First-principles data

Task: estimate the DFT (PBEsol) result for GeN4OSeSi3 in P1 (ordering with P1 symmetry, 42% of pairs unlike).
Answer: formation energy -1.1 eV/atom

Task: estimate the SCAN result for Bi2FeO6Sc in R3 (remark: doubtful: it includes the strain energy of another functional's geometry).
Answer: formation energy -2.0 eV/atom

Q: What does SevenNet-l3i5 (machine-learned potential) give for InPPt5 in P4/mmm?
A: The formation energy is -0.5 eV/atom.

Q: What does MS2 give for C2NbTa in Fd-3m (remark: doubtful: it includes the strain energy of another functional's geometry)?
A: The formation energy is -0.6 eV/atom.

Q: What does DFT (PBE) give for Cd2HgSe3 in P3m1 (remark: doubtful: it includes the strain energy of another functional's geometry)?
A: The formation energy is -0.5 eV/atom.

Task: estimate the DFT (PBE) result for Ru6PdNiSi4 in Pm.
Answer: formation energy -0.4 eV/atom

Q: What does DFT (PBEsol) give for S3SnZr in R3m?
A: The formation energy is -1.0 eV/atom.

Task: estimate the PET-MAD-S 1.6 (machine-learned potential) result for In5PAs2Sb2 in R3m.
Answer: formation energy -0.3 eV/atom

Q: What does DFT (PBE) give for Hf4Si6Ta5V in P3 (remark: doubtful: it includes the strain energy of another functional's geometry)?
A: The formation energy is -0.6 eV/atom.

Q: What does DFT (PBE) give for O6RuSr2Ti in I4/m?
A: The formation energy is -2.5 eV/atom.

Q: What does PBE+U give for GaLi2Ni3O6 in C2?
A: The formation energy is -1.7 eV/atom.

Task: estimate the rSCAN result for Al4As2PSb in Cm (remark: doubtful: it includes the strain energy of another functional's geometry).
Answer: formation energy -0.5 eV/atom

Task: estimate the PBE+SOC result for Ge3Si in Cm (remark: doubtful: it includes the strain energy of another functional's geometry).
Answer: formation energy 0.0 eV/atom

Q: What does DFT (PBE) give for AuCu3Sb4 in P2/m?
A: The formation energy is 0.0 eV/atom.

Task: estimate the DFT-LDA result for trinickel silicide (Ni3Si) in Fm-3m (remark: doubtful: it includes the strain energy of another functional's geometry).
Answer: formation energy -0.4 eV/atom
In the lab, Ni3Si (Pm-3m) shows a formation enthalpy of -149 kJ/mol (298 K).

Task: estimate the AM05 result for CoPtGeSi in Pm (remark: doubtful: it includes the strain energy of another functional's geometry).
Answer: formation energy -0.5 eV/atom